DFT results

Q: What does r2SCAN ΔSCF on r2SCAN+rVV10 geometries give for an F atom (bonded to 3 Mo of the surface; one of 2 alike) of reacted F2 (split into 2 × F (on Mo)) on adsorbate-free Mo(110) (θ = 0.89 nm⁻²) (remark: its lab check passed, but had no case like this; other products may be lower)?
A: The F 1s binding energy (referenced to the Fermi level, calibrated to one measured line) is 684.66 eV.

Task: estimate the PBEsol ΔSCF on r2SCAN+rVV10 geometries result for an F atom (bonded to 3 Ru of the surface) of reacted XeF2 (split into Xe (with no bond to the surface), F (on Ru) and HF (with H from the slab, with no bond to the surface)) on H-covered Ru(0001) (θ = 1 ML, fcc sites) (θ = 0.99 nm⁻²) (remark: its lab check passed, but had no case like this; other products may be lower).
Answer: F 1s binding energy (referenced to the Fermi level, calibrated to one measured line) 683.11 eV

Q: What does r2SCAN ΔSCF on r2SCAN+rVV10 geometries give for an F atom (in C2F3O2; bonded to C; one of 3 alike) of reacted CF3COOH (split into C2F3O2 (on Hf) and H (on O)) on amorphous HfO₂ bearing 6.7 OH groups per square nanometer (θ = 0.84 nm⁻²) (remark: its lab check passed, but had no case like this; one small patch, and a learned potential made the glass; other products may be lower)?
A: The F 1s binding energy (referenced to the vacuum level of the adsorbate-free surface, calibrated to one measured line) is 693.17 eV.

Task: estimate the HSE06 ΔSCF on r2SCAN+rVV10 geometries result for an F atom (bonded to Cl, and to Al of the surface) of intact adsorbed ClF3 on clean α-Al₂O₃(0001) (θ = 0.73 nm⁻²) (remark: its lab check passed, but had no case like this; at best metastable, as a reacted form is lower; less sure, as electrons probably drifted into a level that the hole pulls down).
Answer: F 1s binding energy (referenced to the vacuum level of the adsorbate-free surface, calibrated to one measured line) 691.45 eV

Q: What does RPBE ΔSCF on r2SCAN+rVV10 geometries give for an F atom (bonded to 2 Al of the surface) of reacted SF6 (split into F3S (on Ni) and 3 × F (on Al)) on clean (110) surface of NiAl (θ = 1.08 nm⁻²) (remark: its lab check passed, but had no case like this; other products may be lower)?
A: The F 1s binding energy (referenced to the Fermi level, calibrated to one measured line) is 684.76 eV.

Task: estimate the r2SCAN ΔSCF on r2SCAN+rVV10 geometries result for an F atom (bonded to B; one of 3 alike) of intact adsorbed BF3 on (0001) surface of β-Si₃N₄ with NH₂ and NH coverages of 6.0 and 6.0 nm⁻² (θ = 0.67 nm⁻²) (remark: its lab check passed, but had no case like this).
Answer: F 1s binding energy (referenced to the vacuum level of the adsorbate-free surface, calibrated to one measured line) 689.77 eV

Q: What does PBEsol ΔSCF on r2SCAN+rVV10 geometries give for an F atom (bonded to 2 Zr of the surface) of reacted F2 (split into 2 × F (on Zr)) on clean monoclinic ZrO₂(-111) slab (θ = 0.75 nm⁻²) (remark: its lab check passed, but had no case like this; other products may be lower)?
A: The F 1s binding energy (referenced to the vacuum level of the adsorbate-free surface, calibrated to one measured line) is 689.72 eV.

Task: estimate the HSE06 ΔSCF on r2SCAN+rVV10 geometries result for an F atom (bonded to Si of the surface; F-surface Si 1.65 Å) of reacted ClF3 (split into Cl (on Si) and 3 × F (on Si)) on Si0.5Ge0.5(100)-(2×1), with one H on each dimer atom (coverage 0.82 per nm²) (remark: one random arrangement of the alloy; other products may be lower).
Answer: F 1s binding energy (referenced to the vacuum level of the adsorbate-free surface, calibrated to one measured line) 690.18 eV

Task: estimate the r2SCAN ΔSCF on r2SCAN+rVV10 geometries result for an F atom (in BF2; bonded to B; one of 2 alike) of reacted BF3 (split into BF2 (on O) and F (on Si)) on amorphous SiO2 with 4.1 OH per nm² (coverage 0.69 per nm²) (remark: its lab check passed, but had no case like this; one small patch, and a learned potential made the glass; the surface is metastable, as it has a lower form; other products may be lower).
Answer: F 1s binding energy (referenced to the vacuum level of the adsorbate-free surface, calibrated to one measured line) 693.15 eV

Task: estimate the PBEsol ΔSCF on r2SCAN+rVV10 geometries result for an F atom (bonded to Mo; F-Mo 1.83 Å; one of 2 alike) of intact adsorbed MoF6 on adsorbate-free Cu(111) (θ = 1.14 nm⁻²) (remark: its lab check passed, but had no case like this; a charge-transfer final state, so the main line may lie higher).
Answer: F 1s binding energy (referenced to the Fermi level, calibrated to one measured line) 683.72 eV

Q: What does r2SCAN ΔSCF on r2SCAN+rVV10 geometries give for a surface F atom (bonded to 2 In; 0.5 Å below the surface's top heavy atom; one of 9 alike) of fluorinated (111) surface of cubic bixbyite In₂O₃ with 10.1 F atoms per nm² (remark: its lab check passed, but had no case like this; one of several forms of this termination)?
A: The F 1s CEBE (vs. vacuum, calibrated to one measured line) is 690.28 eV.

Q: What does r2SCAN ΔSCF on r2SCAN+rVV10 geometries give for an F atom (bonded to Hf, and to W of the surface; one of 3 alike) of intact adsorbed HfF4 on adsorbate-free W(110) (θ = 0.88 nm⁻²) (remark: its lab check passed, but had no case like this)?
A: The F 1s binding energy (referenced to the Fermi level, calibrated to one measured line) is 684.83 eV.

Q: What does PBEsol ΔSCF on r2SCAN+rVV10 geometries give for an F atom (in F4S, which has no bond to the surface; bonded to S; one of 2 alike) of reacted SF6 (split into F4S (with no bond to the surface) and 2 × F (on Si)) on (OH + H)/Si(100)-(2×1) (one pair per dimer, all OH on one side of the row) (θ = 0.85 nm⁻²) (remark: its lab check passed, but had no case like this; other products may be lower; less sure, as electrons probably drifted into a level that the hole pulls down)?
A: The F 1s binding energy (referenced to the vacuum level of the adsorbate-free surface, calibrated to one measured line) is 692.50 eV.

Task: estimate the RPBE ΔSCF on r2SCAN+rVV10 geometries result for an F atom (bonded to 3 Rh of the surface) of reacted SF6 (split into F3S (on Rh) and 3 × F (on Rh)) on bare Rh(111) (coverage 1.01 per nm²) (remark: its lab check passed, but had no case like this; other products may be lower).
Answer: F 1s binding energy (referenced to the Fermi level, calibrated to one measured line) 682.72 eV

Task: estimate the PBEsol ΔSCF on r2SCAN+rVV10 geometries result for an F atom (bonded to C; one of 2 alike) of intact adsorbed CF2 on adsorbate-free Ir(111) (θ = 0.98 nm⁻²) (remark: its lab check passed, but had no case like this).
Answer: F 1s binding energy (referenced to the Fermi level, calibrated to one measured line) 685.40 eV

Task: estimate the RPBE ΔSCF on r2SCAN+rVV10 geometries result for an F atom (bonded to Ti, and to Ru of the surface) of intact adsorbed TiF4 on clean (110) surface of RuAl (θ = 1.00 nm⁻²) (remark: its lab check passed, but had no case like this).
Answer: F 1s binding energy (referenced to the Fermi level, calibrated to one measured line) 683.93 eV